Calculated properties

1. orthorhombic K$_2$CuAuO$_4$ (Amm2): r²SCAN computed smallest direct gap 1.367 eV
2. monoclinic ordered Mg$_{0.75}$Cd$_{0.25}$O (C2/m), on the lattice of Mg3ZnO4: HLE17 computed smallest direct gap 4.233 eV
3. AgInSe2O8 (C2/m): DD-PBE0 computed smallest direct gap 4.335 eV
4. orthorhombic ordered Sn$_{0.25}$Si$_{0.75}$O$_2$ (Pmmm): HSE06 computed smallest direct gap 5.148 eV
5. orthorhombic Li$_2$SiSe$_3$ (Imm2): LDA computed smallest direct gap 0.866 eV
6. trigonal Hf$_2$ZrS$_3$Se$_3$ (P3m1), at 2 GPa: r2SCAN+D3(BJ) computed smallest direct gap 1.204 eV
7. MgCdHg4Te6 (P3m1): HSE06 computed smallest direct gap 0.413 eV
8. triclinic SbI$_3$Br$_2$Cl$_6$ (P$\bar{1}$), at 3 GPa: DD-RSH-CAM computed smallest direct gap 2.523 eV
9. CaZn3SeTe3 (R3m), +1.6% biaxial strain in the (0001) plane, other dimensions held: LDA computed smallest direct gap 1.256 eV
10. zinc-blende AlAs (F$\bar{4}$3m), +1.5% biaxial strain in the (001) plane: HSE06 computed smallest direct gap 2.652 eV; vs measured: unstrained AlAs (zincblende, F-43m): smallest direct gap = 3.14 eV (300 K, transmission)
11. rhombohedral Ti$_2$Pt$_2$GeSi (R3m): DSH+SOC computed smallest direct gap 1.870 eV
12. monoclinic Na$_2$Te$_5$ (C2/m): MN15-L computed smallest direct gap 0.492 eV
13. monoclinic Sn$_2$SiGe$_3$ (Cm): HSE06 computed smallest direct gap 0.388 eV, modulus of rigidity (Hill average) 44.48 GPa, E$_{Hill}$ 108.2 GPa, ν (Hill average) 0.216, empirical Vickers hardness estimate 6.716 GPa, speed of sound (longitudinal, polycrystalline) 4.893 km s⁻¹
14. orthorhombic Y$_2$Sc$_2$GaN$_5$ (Immm), on the lattice of Y2Sc2InN5: HSE06 computed smallest direct gap 1.851 eV
15. InB3N4 (Cm), +0.5% biaxial strain in the (001) plane: r²SCAN computed smallest direct gap 1.025 eV
16. orthorhombic MgCd$_2$S$_2$Se (Imm2), at 3 GPa: PBEsol+D3(BJ) computed smallest direct gap 1.754 eV